In3Sn2Bi2 (space group #71); r2SCAN+rVV10; number of electrons in occupied 5s states per In atom: 1.5; EF-referenced center of mass of the occupied In 5s partial DOS: -4.37 eV; number of electrons in occupied 5p states per In atom: 1.5; number of electrons in occupied 5s states per Sn atom: 1.6; EF-referenced center of mass of the occupied Sn 5s partial DOS: -6.59 eV; number of electrons in occupied 5p states per Sn atom: 2.3
BaAg2Si2 (space group #129); DFT-r2SCAN; reflectance at 450 nm: 31 %; reflectance at 550 nm: 46 %; reflectance at 633 nm: 59 %; reflectance at 650 nm: 59 %
Ba2BiInO6 (space group #225); DFT-r2SCAN; mean Ba Bader volume: 22.9 Å3; mean Bi Bader volume: 11.8 Å3; mean In Bader volume: 10.9 Å3; mean O Bader volume: 13.8 Å3
BaSrSn (space group #62); DFT-r2SCAN; electron effective mass along b: 0.091 m_e; me* along c: 0.53 m_e; electron effective mass along the a axis: 0.56 m_e